DFT results

Calculations on PtPbCl₆ (R3̄m) with DFT (r2SCAN) yield a peak power factor with electrons at 600 K for 10 fs along the best axis of 65.5 μW/(cm K²), a peak power factor with holes at 600 K for 10 fs along the best axis of 73.4 μW/(cm K²), a conductivity mass with 10²¹ electrons per cm³ at 600 K of 0.65 mₑ, a conductivity mass with 10²¹ holes per cm³ at 600 K of 3.75 mₑ, a complexity factor with 10²¹ electrons per cm³ at 600 K of 5.0 and a complexity factor with 10²¹ holes per cm³ at 600 K of 1.2.
Calculations on CuCl (Fm-3m) with DFT (r2SCAN) yield a peak power factor with electrons at 600 K for 10 fs along the best axis of 21.0 μW/(cm K²), a peak power factor with holes at 600 K for 10 fs along the best axis of 152.8 μW/(cm K²), a conductivity mass with 10²¹ holes per cm³ at 600 K of 1.24 mₑ and a complexity factor with 10²¹ holes per cm³ at 600 K of 16.1.
Calculations on K₂RbAs (Fm3̄m) (temperature: 600, doping: 21) with DFT (r2SCAN) yield a peak power factor with electrons at 600 K for 10 fs along the best axis of 4.5 μW/(cm K²), a conductivity mass with 10²¹ holes per cm³ at 600 K of 2.82 mₑ, a complexity factor with 10²¹ holes per cm³ at 600 K of 2.6 and a peak power factor with holes at 600 K for 10 fs along the best axis of 44.6 μW/(cm K²).
Calculations on KAg3TiSe4 (P-43m) with DFT (r2SCAN) yield a peak power factor with electrons at 600 K for 10 fs along the best axis of 19.1 μW/(cm K²), a peak power factor with holes at 600 K for 10 fs along the best axis of 36.8 μW/(cm K²), a conductivity mass with 10²¹ electrons per cm³ at 600 K of 3.43 mₑ, a conductivity mass with 10²¹ holes per cm³ at 600 K of 1.03 mₑ and a complexity factor with 10²¹ electrons per cm³ at 600 K of 0.8.
Calculations on vacancy-ordered double perovskite PdRb₂Cl₆ (Fm3̄m) with DFT (r2SCAN) yield a peak power factor with electrons at 600 K for 10 fs along the best axis of 23.2 μW/(cm K²), a peak power factor with holes at 600 K for 10 fs along the best axis of 42.8 μW/(cm K²), a conductivity mass with 10²¹ electrons per cm³ at 600 K of 1.12 mₑ, a conductivity mass with 10²¹ holes per cm³ at 600 K of 2.42 mₑ, a complexity factor with 10²¹ electrons per cm³ at 600 K of 1.5 and a complexity factor with 10²¹ holes per cm³ at 600 K of 2.5.
With DFT (r2SCAN), we obtain for CaSiH6 (R-3m) (temperature: 600, doping: 21) a peak power factor with electrons at 600 K for 10 fs along the best axis of 9.1 μW/(cm K²), a conductivity mass with 10²¹ holes per cm³ at 600 K of 0.89 mₑ, a complexity factor with 10²¹ holes per cm³ at 600 K of 6.1 and a peak power factor with holes at 600 K for 10 fs along the best axis of 118.2 μW/(cm K²).
Calculations on BeSrAsH (P4/nmm) with DFT (r2SCAN) yield a peak power factor with electrons at 600 K for 10 fs along the best axis of 45.9 μW/(cm K²), a peak power factor with holes at 600 K for 10 fs along the best axis of 44.6 μW/(cm K²), a conductivity mass with 10²⁰ electrons per cm³ at 600 K of 0.58 mₑ, a conductivity mass with 10²⁰ holes per cm³ at 600 K of 0.75 mₑ and a complexity factor with 10²⁰ electrons per cm³ at 600 K of 1.8.